DFT results

r2SCAN+rVV10//rev-vdW-DF2 predicts that Co(acac)3 adsorbed on Co/Si-terminated CoSi(100) precovered with 3.8 I per nm² (1.56 nm² cell, acac: acetylacetonate) (remark: the same calculation in rev-vdW-DF2 missed its lab check on clean surfaces; the search may have missed a lower arrangement of the layer; the slab's lower magnetic state isn't used) has a surface binding energy of the adsorbate, Eb (negative if bound) of -1.67 eV and an adsorption energy penalty vs. the clean surface (positive = weaker binding) of 0.87 eV.

ωB97M-V/C-PCM//B3LYP-D4 gives the wet-etch step in which aqueous F⁻ breaks the Si-H bond on silicon (modeled as the cluster Si(SiH3)3-H) (6 added explicit waters, c(etchant) = 1 mol/L, direct no-adduct path instead of the lowest path located) (remark: this method missed its lab check) a Gibbs free energy barrier at 25 °C (largest rise from the reactants or any preceding minimum) of 130.3 kJ mol⁻¹.

transition-state theory with Eckart tunneling on PW6B95-D3(BJ)//ωB97X-D3(BJ) (ωB97X-V for some structures) gives WHBr4 + BH3 → WH2Br3 + BH2Br (gas-phase ligand exchange) (remark: not checked against measurements; a far lower saddle may exist; overstated, as the saddle lies below the reactants; another path may be far faster; strong spin-orbit coupling is left out) a log10 rate constant (cm3 molecule-1 s-1, 100 °C, high-P limit) of -9.5, a log10 rate constant (cm3 molecule-1 s-1, 200 °C, high-P limit) of -10.1, a log10 rate constant (cm3 molecule-1 s-1, 300 °C, high-P limit) of -10.6 and a log10 rate constant (cm3 molecule-1 s-1, 400 °C, high-P limit) of -11.0.

DFT-HSE06 gives a Si atom (bonded to 2 O at 1.62 to 1.63 Å, 1 N at 1.72 Å and 1 Si at 2.43 Å; 1.2 Å from the defect's centre; 0.2 Å into the amorphous Si3N4 from the interface) at an O vacancy (charge 0; 0.3 Å into the amorphous Si3N4 from the interface) in a stack of SiO2/Si3N4 interface (remark: one small model of the interface) a ground-state Si partial charge from intrinsic atomic orbitals of 1.34 e.

HSE06 ΔSCF on r2SCAN geometries predicts that the complex formed by an In-on-Ga substitution and the Li interstitial in beta-Ga2O3 in C2/m (charge +1, on the Ga site with 6 O at 1.94 to 2.07 Å, atom: O with 1 Li at 1.81 Å, 2 Ga at 1.86 to 2.02 Å and 1 In at 2.12 Å, 1.8 Å from the defect) (remark: such values missed their lab check) has an oxygen 1s core-electron binding energy minus its value at the same site in the defect-free lattice of 0.53 eV and an O 1s core-level binding energy shift relative to the average over O sites in the perfect crystal of 0.29 eV.

DFT-HSE06 predicts that an O vacancy near the interface of the (001) face of monoclinic ZrO2 on amorphous SiO2 (site bonded to 2 Zr atoms, 0.8 Å on the monoclinic ZrO2 side of interface 2) (remark: one site in one model; this method missed its lab check) has a vertical -1→0 transition level above the VBM of monoclinic ZrO2 of 4.15 eV, a Franck-Condon shift in the final state of the -1 → 0 charge transition of 0.92 eV and a ΔQ (0/-1) of 2.7 amu^½ Å.

r2SCAN+rVV10 gives an N atom (bonded to 2 C and Hf; one of 2 alike) of intact adsorbed Hf(NMe2)4 on bare Ge(100), with buckled dimers (p(2×2)) (coverage 0.78 per nm²) a min. N-C bond distance of 1.45 Å, a longest N-C bond distance of 1.46 Å, a N–Hf bond length of 2.03 Å and a height along the surface normal, measured from the adsorbate-free slab's topmost heavy atom of 3.3 Å.

PBEsol on HSE06 geometries gives Si on Zr's site next to a vacancy of O in monoclinic ZrO2 in P21/c (charge +1, spin 1/2, on the O site with 3 Zr at a mean 2.09 Å, about C1 symmetry, nucleus: Si with 4 O at 1.66 to 1.70 Å, part of the defect, 3.36 Å from the atom with the most spin) (remark: this charge is never the stable one) a spin-up minus spin-down electron count in the atom's Voronoi cell of 0.011 electrons.

DFT-r2SCAN gives the F-43m AlSb host with oxygen incorporated at 3.12% of the antimony lattice positions (5.4×10²⁰ cm⁻³) (q = 0 dopants in a periodic supercell, undoped-host r2SCAN+rVV10 lattice parameters, 3m site symmetry, scalar-relativistic) (remark: not checked against measurements) a lowest majority-spin CBM sublevel shift (doped minus undoped) of 0.006 eV, a spectral weight carried by the lowest component of the split majority-spin conduction band edge of 79 %, a doping-induced shift of the second-lowest majority-spin CBM sublevel of 0.272 eV and a spectral weight of level 2 (second-lowest in energy) of the split conduction band edge, majority spin of 10 %.

LC-ωPBE-D3(BJ)/SMD//B3LYP-D4 gives Si-N bond breaking in silicon nitride (modeled by the cluster Si(NH2)F2-N(SiH3)2) by an aqueous etchant of HF plus HCl (3 additional explicit water molecules, 1 M preassociated etchant, associative pathway) (remark: this method missed its lab check; the change with temperature is unreliable; a structure keeps a stray imaginary mode; probably overstates the barrier, as another protonated group would leave first; ωB97M-V's Si-N barriers are far below those from measured etch rates) a lg(k/s⁻¹) per bond from Eyring theory at 80 °C and c(preassociated etchant) = 1 mol/L of 7.5.

DFT-PBEsol predicts that Mn_3 cluster on the clean InP(110) surface (lowest-energy geometry found, no chemical reaction with the support) (remark: the same calculation in r2SCAN+rVV10 missed its lab check; an atom lies within the surface; rests on an intact structure that is metastable against reacting with the surface; the flat form isn't level) has a mean adsorption energy per atom relative to free atoms (positive = exothermic) of 3.36 eV.

PBEsol on r2SCAN geometries gives Mn migration by the vacancy mechanism in MoP in P-6m2 (on Mo's site, paired with a vacancy of Mo) (remark: not checked against measurements) a solute–vacancy binding energy (positive = attractive) of 0.01 eV.

DFT-HSE06 gives As-on-Ga substitution close to the HfO2/GaAs(110) heterointerface (7.1 Å into the GaAs from interface 2, the lower (110) face of GaAs against HfO2, at a site bonded to 4 As, Fermi level at the VBM of GaAs, against grey As and α-Ga) (remark: one site in one model; a hybrid's energy for a metal is a doubtful reference; not checked against measurements) a ΔEf, charge state +2 of 1.48 eV, a ΔEf, charge state +1 of 1.86 eV, a ΔEf, charge state 0 of 2.61 eV, a ΔEf, charge state -1 of 4.17 eV and a ΔEf, charge state -2 of 5.52 eV.

rev-vdW-DF2 predicts that CHNH* → CNH* + H*, Al/Cu-terminated θ-CuAl2(101) (remark: not checked against measurements) has a reaction energy relative to isolated adsorbed species, without coadsorbate interactions of 0.50 eV.

rev-vdW-DF2//r2SCAN+rVV10 predicts that the ligand transfer F* + TaCl5 → Cl* + TaFCl4, which hands Cl to a top Zn atom (originally bonded to 4 F and 1 O) on fluorinated wurtzite ZnO(10-10), with 11.9 F per nm² (1.34 nm² cell) (remark: r2SCAN+rVV10 missed its lab check on barriers; a higher saddle may lie on the way; a lower path may exist; a more strongly bound state lies off this path; the surface is metastable, as it has a lower form) has an overall activation barrier including product desorption (maximum energy increase from any state to a subsequent one) of 0.80 eV.

optB88-vdW//rev-vdW-DF2 predicts that adsorbed SiCl on the Si/Ti-terminated (0001) surface of Ti5Si3 (in-plane cell area 1.44 nm²) (remark: not checked against measurements; at best metastable in rev-vdW-DF2) has an adlayer formation energy per adsorbate at 6.9 nm⁻², from SiH4(g), HCl(g) and H2(g) of -1.45 eV and an adlayer formation energy per adsorbate at 9.0 nm⁻², from SiH4(g), HCl(g) and H2(g) of -1.30 eV.

DFT-r2SCAN predicts that an Al-on-C substitution in 4H-CSi in P6_3mc (at the h site of C, total magnetic moment 2 μ_B for q = +1 and 1 μ_B for q = 0) (remark: the same atoms are lower as another defect; the spin is unsure; such values missed their lab check) has a structural relaxation energy of the q = +1 state from the atomic positions of the q = 0 state of 0.34 eV, a Huang–Rhys factor for lattice relaxation after the charge-state change 0 → +1, evaluated in charge state +1 of 5.2, an effective vibrational energy ħΩ of the charge +1 state along the +1/0 configuration coordinate of 57 meV, a structural relaxation energy of the q = 0 state from the atomic positions of the q = +1 state of 0.35 eV, a Huang–Rhys factor for lattice relaxation after the charge-state change +1 → 0, evaluated in charge state 0 of 5.2 and an effective vibrational energy ħΩ of the charge 0 state along the +1/0 configuration coordinate of 59 meV.

RPBE//rev-vdW-DF2 predicts that the reaction WOF4(g) + 2 NH3(g) → W(s) + N2(g) + H2O(g) + 4 HF(g) (remark: this method missed its lab check, putting depositions too far uphill) has a ZPE-uncorrected reaction energy (electronic energies only) of 3.69 eV, a Gibbs free energy of reaction at 200 °C and 1 bar partial pressure of each gas of 1.57 eV, a Gibbs free energy of reaction at 300 °C and 1 bar partial pressure of each gas of 1.16 eV and a Gibbs free energy of reaction at 400 °C and 1 bar partial pressure of each gas of 0.76 eV.

LAK on r2SCAN geometries predicts that In2O3:Br (Ia-3, 4.17% of O sites, [Br] = 1.9×10²¹ cm⁻³) (periodically doped with neutral impurities, r2SCAN cell parameters from before doping, excluding SOC) (remark: not checked against measurements) has an energy shift of the top of the valence band on doping, with the cores of the host atoms lined up of -0.054 eV, a retained spectral weight at the valence band maximum (VBM) of 92 %, a fraction of the valence band edge state on bromine of 1.8 %, a change in CBM energy due to doping, with the host atom cores as reference of 0.013 eV, a spectral weight PKm(k) of the conduction band edge state of 95 % and an atom-projected weight of Br at the conduction band edge EC of 1.7 %.

DFT-r2SCAN gives the complex formed by a Ca-on-Ga substitution and the F interstitial in wurtzite GaN (charge -2, Cs symmetry, local vibrational mode: the 2nd highest of 8 found about its light atoms, mostly of atoms other than the defect's F) (remark: further local modes may be missing) a fraction of the mode's kinetic energy on one N atom 2.40 Å from the defect F atom of 0.28, a fractional contribution to the mode's kinetic energy from the larger contributor of 2 nitrogen atoms 2.33 Å from the defect's fluorine of 0.27, a fraction of the mode's kinetic energy on an N atom 2.33 Å from the defect's F (smaller fraction of 2 such atoms) of 0.26 and a kinetic energy distribution (KED) fraction for the F atom in the defect of 0.06.

HSE06 on r2SCAN geometries gives a Zn atom (bonded to 3 O; to 4 O without the defect; 2.07 Å from the defect) at an O vacancy (charge 0; the missing O was bonded to 1 Ga and 2 Zn; nearest metals Ga at 1.5 Å, Zn at 1.5 Å, Zn at 2.1 Å, Ga at 3.2 Å and Zn at 3.4 Å) in amorphous gallium zinc oxide with an atomic Ga:Zn ratio of 1:2 (remark: such values missed their lab check; a learned potential made the glass) a ⁶⁷Zn NMR quadrupolar coupling parameter C_Q of 26.4 MHz.

optB88-vdW//rev-vdW-DF2 gives the reaction Rh(CH2CHCH2)(CO)2* → Rh(CO)2* + CH2CHCH2* on Si-terminated MnP-type RhSi(011) (axes b < a < c) precovered with 7.6 CH3 per nm² (1.58 nm² cell) (remark: the same calculation in rev-vdW-DF2 missed its lab check on clean surfaces' barriers; the saddle has no imaginary mode on a rigid slab; the layer rearranges into a higher form than its reference, and a lower one may exist; the search may have missed a lower arrangement of the layer) a transition-state level on the energy profile, with the gas-phase reactant as zero of -0.29 eV and a ΔEa,app (covered − clean), with gas-phase reference states of 2.39 eV.

r2SCAN+rVV10 predicts that an NbOI2-type monolayer of NbOF2 (in a form with no polar shift, on its own relaxed lattice) (remark: not checked against measurements) has a total energy with respect to the polar structure of 5.9 meV per 8-atom cell.

r2SCAN on r2SCAN+rVV10 geometries predicts that intact adsorbed O3 on fluorinated monoclinic HfO2(-111) with a surface F density of 18.3 × 10¹⁴ cm⁻² (coverage 0.76 × 10¹⁴ cm⁻²) (remark: the surface is metastable, as it has a lower form) has a ΔE_vac relative to the adsorbate-free surface of -0.38 eV.

rev-vdW-DF2//r2SCAN+rVV10 predicts that the ligand transfer F* + AlCl(CH3)2 → Cl* + AlF(CH3)2, which hands Cl to a top Pb atom (originally bonded to 7 F) on (111) crystal plane of beta-phase PbF2, as a surface (surface area of 1.35 nm² per cell) (remark: not checked against measurements) has an adsorption energy of the unreacted molecule (negative = exothermic) of -1.53 eV.

LAK on r2SCAN geometries gives an O atom (bonded to 1 In and 2 Ga at 1.81 to 2.22 Å) in amorphous indium gallium oxide with an atomic In:Ga ratio of 1:5 (quenched structure 6, no defects) (remark: such values missed their lab check; a learned potential made the glass) a ¹⁷O quadrupolar coupling constant C_Q of 4.90 MHz.

r2SCAN+rVV10 on rescaled rev-vdW-DF2 geometries predicts that inward phosphorus diffusion at TaSi2(10-12) (Si-terminated) (P at 1.0 at./nm², from its strongest binding site on the surface to its strongest within 2.15 Å below it) (remark: not checked against measurements) has an overall electronic energy barrier (w/o ZPVE) of 4.63 eV.

r2SCAN+rVV10//rev-vdW-DF2 predicts that the dissociation of adsorbed HI into adsorbed H and I on the Si-terminated (112) surface of tetragonal MoSi2 at an initial oxygen coverage of 14.5 atoms/nm² (in-plane cell area 1.24 nm²) (remark: not checked against measurements; the surface itself rearranges; an adsorbed state may be short-lived; the layer rearranges into a lower form than its reference; the layer has a lower arrangement that the search missed; may include a further rebuilding of the surface) has a reaction energy relative to isolated adsorbed species, without coadsorbate interactions of -2.78 eV.

HSE06 on r2SCAN geometries predicts that Be on Al's site at the Sb core of the 30° Shockley partial in AlSb in F-43m (Burgers vector 1/6⟨112⟩, line along ⟨110⟩, glide plane (111), core structure: glide set, with its core atoms paired along the line, one defect per 17.5 Å of line) (remark: the same calculation in r2SCAN missed its lab check in Si; includes the potential of a charged line, which depends on the cell) has a defect–dislocation binding energy at EF = EV + 0.14 eV, positive for attraction of 0.26 eV and a defect–dislocation binding energy at EF = EV + 1.01 eV, positive for attraction of 0.26 eV.

r2SCAN+rVV10 gives antipolar orthorhombic (Pbca) ZrO2 with N on 3.12% of the anion sites and Cl on 3.12% of the anion sites (variable-cell relaxation to zero stress, Zr32O60N2Cl2 supercell) (remark: not checked against measurements) a minimum pseudocubic lattice parameter of 5.071 Å, a middle pseudocubic lattice parameter of 5.119 Å and a longest edge of the pseudocubic cell of 5.291 Å.

rev-vdW-DF2 predicts that Ru(dmbd)(CO)3 adsorbed on Ru(0001) precovered with 3.8 CO per nm² (1.59 nm² cell, dmbd: 2,3-dimethylbutadiene) (remark: a ligand is bound by another atom than usual; an adsorbed state may be short-lived) has an adsorbate net charge from Bader charge analysis of -0.99 e, an adsorption-induced work function change of -0.49 eV and a wavenumber of the stiffest harmonic adsorbate mode of 3118 1/cm.

r2SCAN molecular dynamics gives the recoil ejection of O from the surface of fluorinated bixbyite Y2O3(111), with 3.1 bridging F per nm² (kick along the outward normal to the O atom, which has 3 O-Y bonds to the surface and lies 0.55 Å below the highest atom, 1.94 nm² cell at 0 K) (remark: not checked against measurements) a threshold recoil energy of 10.4 eV and a threshold recoil energy as a multiple of the removal energy without relaxation of 1.08.